Calculated properties

Compound, Symmetry, System, Method, Remark, Lowest plasmon excitation energy (polarization-averaged or polarized along the best-conducting direction) [eV]
Pd2Cu5Be5, #129, -, "r2SCAN, for the best-conducting or the mean polarisation", above a zero of ε1 at 4.08 eV that is too damped to count, 16.04
Zr13Tc2, I4/m, -, "r2SCAN, for the best-conducting or the mean polarisation", above a zero of ε1 at 1.94 eV that is too damped to count, 16.64
Li5Ti8O16, #1, -, "r2SCAN, for the best-conducting or the mean polarisation", above a zero of ε1 at 1.05 eV that is too damped to count, 10.34
Ho5Al4, P63/mcm, -, "r2SCAN, for the best-conducting or the mean polarisation", above a zero of ε1 at 0.34 eV that is too damped to count, 13.82
Li19Cu2Zn3Si8, #187, -, "r2SCAN, for the best-conducting or the mean polarisation", above a zero of ε1 at 1.80 eV that is too damped to count, 13.83
K6O, P-3m1, -, "r2SCAN, for the best-conducting or the mean polarisation", -, 2.83
CuPdAl2O4, #166, -, "r2SCAN, for the best-conducting or the mean polarisation", above a zero of ε1 at 1.52 eV that is too damped to count, 5.44
Lu3GeS2, Immm, -, "r2SCAN, for the best-conducting or the mean polarisation", above a zero of ε1 at 1.39 eV that is too damped to count, 18.17
Li4La3Pt4, #71, -, "r2SCAN, for the best-conducting or the mean polarisation", above a zero of ε1 at 2.46 eV that is too damped to count, 9.73
CaNbN2, #166, -, "r2SCAN, for the best-conducting or the mean polarisation", above a zero of ε1 at 1.72 eV that is too damped to count, 13.93
NaFeNb2O6, #137, "wavelength: 633, thickness: 10", "r2SCAN, for the best-conducting or the mean polarisation", -, 1.59
K2Au2Zn, #139, -, "r2SCAN, for the best-conducting or the mean polarisation", -, 7.91
ordered K0.5Li0.5BaAgPoTe2, #59, -, "r2SCAN+rVV10, for the best-conducting or the mean polarisation", above a zero of ε1 at 0.32 eV that is too damped to count, 2.15
RhO2, #60, -, "r2SCAN+rVV10, for the best-conducting or the mean polarisation", above a zero of ε1 at 0.28 eV that is too damped to count, 10.06
Hf3Se4, #194, -, "r2SCAN+rVV10, for the best-conducting or the mean polarisation", above a zero of ε1 at 0.77 eV that is too damped to count, 20.19
Sc19Zr8N26, #225, -, "r2SCAN, for the best-conducting or the mean polarisation", -, 2.08
Ba3ScTe5, #193, -, "r2SCAN, for the best-conducting or the mean polarisation", above a zero of ε1 at 1.64 eV that is too damped to count, 10.07
La8Mg2P3S6, #166, "wavelength: 555, thickness: 200", "PBEsol, for the best-conducting or the mean polarisation", -, 1.74
Hf31C16N16, #160, "wavelength: 633, thickness: 10", "r2SCAN, for the best-conducting or the mean polarisation", -, 1.80
Li2Zr3N4, #166, -, "r2SCAN, for the best-conducting or the mean polarisation", -, 2.31
Y4BiPdSe3, #160, -, "r2SCAN+rVV10, for the best-conducting or the mean polarisation", above a zero of ε1 at 1.83 eV that is too damped to count, 14.80
Mo8O15N, #2, -, "r2SCAN, for the best-conducting or the mean polarisation", above a zero of ε1 at 2.05 eV that is too damped to count, 11.35
Sr3YO4, #12, -, "r2SCAN+rVV10, for the best-conducting or the mean polarisation", -, 2.15
BaTaO3, #221, -, "r2SCAN, for the best-conducting or the mean polarisation", -, 2.05